Simulation summary

crystal; system; theory; remark; quadrupole coupling C_Q of ²H [MHz]; field-gradient asymmetry η
gallium zinc oxide (amorphous, 1 Ga per 2 Zn); "H atom (of a hydroxyl; nearest O at 1.027 and 1.45 Å; its O has Zn at 1.91 Å (which has 4 O), Zn at 2.03 Å (4 O), Zn at 2.19 Å (5 O)) at interstitial H (charge -1; as a hydroxyl; nearest metals Zn at 2.2 Å, Zn at 2.4 Å, Zn at 2.5 Å, Zn at 2.6 Å and Zn at 2.7 Å)"; HSE06 on r2SCAN geometries; "such values missed their lab check, which had only other elements; a learned potential made the glass; metals trap two of the electrons, and in HSE06 such forms are almost never as stable as charge +1; includes a lasting rearrangement of the glass"; 0.133; 0.17